{"compound": "Ga4Al2BP7", "space_group": "R3m", "method": "HSE06", "calculated band-gap energy [eV]": 1.47}
{"compound": "ordered Ta0.5Nb0.5W0.5Mo1.5", "space_group": "Pm, #6", "method": "PET-OMat-S (machine-learned potential)", "cell volume per atom [Å³ per atom]": 16.6}
{"compound": "Zr3In2Si", "space_group": "P4/mmm", "method": "HSEsol", "calculated band-gap energy [eV]": 0.00}
{"compound": "SnHf2S2Se4", "space_group": "P3m1, #156", "method": "PET-OMAD-S+D3(BJ) (machine-learned potential)", "polycrystalline shear modulus in the Voigt-Reuss-Hill approximation [GPa]": 28.42, "polycrystalline Young's modulus (Hill) [GPa]": 69.87, "C11 [GPa]": 120.5, "C12 [GPa]": 29.26, "C13 [GPa]": 18.47, "C33 [GPa]": 50.63}
{"compound": "ordered Mg0.25Hg0.75S0.5Te0.5", "space_group": "R3m, #160", "method": "PET-MAD-S 1.6 (machine-learned potential)", "cell volume per atom [Å³ per atom]": 30.2}
{"compound": "SnBa2Te3", "space_group": "P-3m1, #164", "method": "PET-OMat-S (machine-learned potential)", "polycrystalline shear modulus in the Voigt-Reuss-Hill approximation [GPa]": 17.19, "polycrystalline Young's modulus (Hill) [GPa]": 43.57, "C11 [GPa]": 51.33, "C12 [GPa]": 15.89, "C13 [GPa]": 24.67, "C33 [GPa]": 48.39}
{"compound": "ordered Sn0.25Si0.75", "space_group": "R3m, #160", "method": "GW (G0W0@HSE06)", "calculated lowest direct band-gap energy E_dir [eV]": 1.147}
{"compound": "ordered Sr0.5Ca0.5Sb2", "space_group": "P-1, #2", "system": "-1% equibiaxial strain in (001)", "method": "PBEsol", "remark": "without LO-TO splitting", "highest-frequency Γ mode without LO–TO splitting [cm-1]": 181}